DFT results

amorphous Ta28.57O71.43 (at.%), Ni_Ta center, mean of the individual site values | DFT-HSE06 (remark: this method failed its lab check; a learned potential made the glass; the carrier often lies away from the defect; often metastable) | (3-/4-) thermodynamic transition level above the valence band edge: 4.86 eV | (3-/4-) thermodynamic transition level below the conduction band edge: 0.03 eV
anatase TiO2, K incorporated on the Ti sublattice, at the chemical potential limit most favorable to the defect | r2SCAN with HSE06 band edges | defect formation enthalpy with the Fermi energy at midgap: 6.28 eV
ZrI2Cl (Amm2) | r2SCAN+rVV10 shifted to the HSE06 gap | α at 589 nm (direct transitions only): 17 per μm
SnPb2Pt2NiCe3 (Amm2) | DFT-r2SCAN | mean Bader effective charge QB of Ce: 1.48 e | mean Bader effective charge QB of Ni: -0.53 e | mean Bader effective charge QB of Pt: -1.53 e | mean Bader effective charge QB of Pb: -0.36 e | mean Bader effective charge QB of Sn: -0.14 e
Sr8RhAg2 (C2/m) | r2SCAN+rVV10 | main component Vzz of the EFG tensor at Rh: -1.78 ×10²¹ V/m² | asymmetry parameter of the electric field gradient at Rh: 0.20 | main component Vzz of the EFG tensor at Ag: 4.81 ×10²¹ V/m² | asymmetry parameter of the electric field gradient at Ag: 0.45
MgSrBaAsP (Cmc2_1) | r2SCAN+rVV10 and r2SCAN | hole polaron effective mass: 1.0 m0
KCu2S2O10H2 (C2/m) | DFT-r2SCAN | total magnetic moment per atom: 0.06 μB/atom
rock-salt BaO (Fm-3m), S on O's site, in the growth that favours it most | r2SCAN with HSE06 band edges | formation energy E_f of the defect with charge +2 for a Fermi level at the top of the valence band: 0.36 eV | formation energy E_f of the defect with charge 0 for a Fermi level at the top of the valence band: 1.24 eV